Simulation summary

| compound | symmetry | case | functional | remark | result |
|---|---|---|---|---|---|
| ScZnInO4 | R3m, No. 160 | neutral zinc on the scandium site, 28-atom cell | DFT-PBEsol | - | mean radial displacement of the defect's first coordination shell (positive outward) 0.003 Å; greatest distance moved by any host atom 0.069 Å |
| rock-salt LiCl (110) surface | Fm-3m, No. 225 | 3.6 Å film | DFT-r2SCAN | - | surface energy σ 0.30 J m-2 |
| TlBiSeTe | R3m, No. 160 | neutral tellurium on the selenium site, 28-atom cell, from the pure elements | DFT (LDA) | - | E_form 0.38 eV |
| β-Ge3N4 (0001) surface | P63/m, No. 176 | 4.7 Å film | PET-MAD-S 1.6 (machine-learned potential) | - | surface energy σ 2.32 J m-2 |
| Nb2AsP (010) surface | Imm2, No. 44 | 8.5 Å film | DFT-r2SCAN | - | density of electronic states g(E) within roughly 0.2 eV on either side of the Fermi level 0.653 states/eV per atom |
| GeSi2N4 | P21/m | C substituting for N (site 4 of 4), 1 in 16 | DFT (LDA) | doubtful | substitutional energy 4.30 eV |
| TiAlO3 | R3c | (11-20) surface, 9.9 Å film | DFT-PBEsol | - | average nearest-neighbor distance 1.868 Å; slab thickness d between the centres of the outermost atoms 9.190 Å; minimum nearest-neighbour distance 1.789 Å |
| Zn3O2S (100) surface | Imm2, No. 44 | 3.5 Å film | HSE06@PBE | - | electron affinity 3.46 eV |
| VCoPd3Ni3 | P-4m2, No. 115 | - | DFT-PBEsol | - | cell volume per atom 12.4 Å^3/atom |
| WS3 | P4/ncc, No. 130 | neutral sulfur on the tungsten site, 32-atom cell | DFT-PBE | - | mean radial displacement of the defect's first coordination shell (positive outward) 0.177 Å; greatest distance moved by any host atom 0.418 Å |
| B33 ZrNi (001) surface | - | 10.2 Å film | SCAN | doubtful: it includes the strain energy of another functional's geometry | surface energy σ 2.10 J m-2 |
| LaRhSi3 | I4mm | (100) surface, 4.3 Å film | DFT-PBE | - | surface energy σ 1.21 J m-2 |
| Bi3SbS6 | Cm, No. 8 | - | r2SCAN+D3(BJ) | - | E_f -0.39 eV per atom |
| Li2CdZnP2 | R3m, No. 160 | neutral missing phosphorus atom (next to 1 Cd, 4 Li and 3 Zn), 24-atom cell | DFT-PBE | - | mean radial displacement of the defect's first coordination shell (positive outward) -0.073 Å; greatest distance moved by any host atom 0.364 Å |
| ZrTiO4 (100) surface | C2/m, No. 12 | 5.1 Å film | DFT-PBE | - | surface energy σ 1.05 J m-2 |
| Ti2HfCN2 | I4/mmm, No. 139 | - | PET-MAD-S 1.6 (machine-learned potential) | - | lowest zone-center optical phonon frequency (negative if imaginary) 162.1 cm-1 |
| GaAlSbAs | Pm, No. 6 | - | DFT (LDA) | - | energy relative to the composition-weighted average of GaAlSb2 and GaAlAs2 in their R3m forms 30.15 meV/atom |
| SnPtS2TeSe | - | sheet | PET-OMat-S (machine-learned potential) | - | E_f -0.30 eV per atom |
| Sn3S4Se2 | P-3m1, No. 164 | - | DFT (LDA) | - | calculated largest energy gap near the Fermi level 0.628 eV; calculated occupied-unoccupied gap 0.628 eV |
| Mo3WS8 | - | 2D sheet | DFT-PBE | - | E_f -0.89 eV per atom |
| MnP-type NiGe (100) surface | - | 10.6 Å film | PET-OMat-S (machine-learned potential) | - | surface energy σ 1.63 J m-2 |
| InGa3Te2SeS | - | sheet | DFT-PBEsol | doubtful: it includes the strain energy of another functional's geometry | mixing energy relative to isostructural In4Te2SeS and Ga4Te2SeS sheets 16.04 meV/atom |
| Ga5PAs4 | Cm | neutral As vacancy (site 1 of 4), 30-atom cell | DFT-PBEsol | doubtful | total magnetic moment per cell 0.241 μB; highest spin magnetic moment among all atomic sites 0.019 μB |
| In3GaPSb3 | Pmm2 | neutral Sb-on-P antisite, 32-atom cell | DFT-PBE | - | mean radial displacement of the defect's first coordination shell (positive outward) 0.203 Å; greatest distance moved by any host atom 0.232 Å |